DFT results

With r²SCAN+rVV10, we obtain for Ta6VFe (space group I4/mmm, No. 139) a N(E) within ~0.4 eV of EF of 0.980 states/eV per atom.

Calculations on Ti3TaNb3C7 (space group R3m, No. 160) with DFT-r2SCAN yield a N(E) within ~0.4 eV of EF of 0.290 states/eV per atom.